- Sc₂HfN₂ (R3̄m): rVV10 compression modulus 140 GPa